Computed values

orthorhombic Mg$_{3}$Au$_{2}$In (Pmc2$_{1}$) by r²SCAN => formation energy -0.46 eV per atom
rhombohedral Mn$_{3}$Cr$_{3}$Fe$_{5}$Si$_{5}$ (R3m) by PBEsol (remark: doubtful) => formation energy -0.38 eV per atom
orthorhombic U$_{2}$O$_{2}$Cl$_{5}$ (Cmmm) by MACE-MPA-0 (machine-learned potential) => formation energy -2.38 eV per atom [expt.: U2O2Cl5 (phase not stated): formation enthalpy -2197.4 kJ/mol (single crystal, 298.15 K, solution calorimetry)]
rhombohedral AgBC$_{4}$P$_{3}$N (R3m) by r²SCAN => formation energy 0.74 eV per atom
tetragonal Ba$_{2}$SrMg (P4/mmm) by SevenNet-0 (machine-learned potential) => formation energy -0.07 eV per atom
rhombohedral MgCr$_{5}$TeSe$_{7}$ (R3m) by r²SCAN => formation energy -0.83 eV per atom
anti-K2NiF4-type K$_{4}$OBr$_{2}$ by rSCAN (remark: doubtful: it includes the strain energy of another functional's geometry) => formation energy -1.68 eV per atom
CaMgSi2P4 (I-4) by HSE06 (remark: doubtful: it includes the strain energy of another functional's geometry) => formation energy -0.57 eV per atom
tetragonal TaFe$_{2}$Pt (I$\bar{4}$m2) by MACE-MPA-0 (machine-learned potential) => formation energy -0.31 eV per atom
monoclinic antimony oxysulfide (C2/m) by r²SCAN => formation energy -0.70 eV per atom
monoclinic CaMg$_{3}$B$_{16}$ (Pm) by MACE-MPA-0 (machine-learned potential) => formation energy -0.11 eV per atom
Fe2Pt3Al (Cmmm) by r²SCAN (remark: doubtful: it includes the strain energy of another functional's geometry) => formation energy -0.57 eV per atom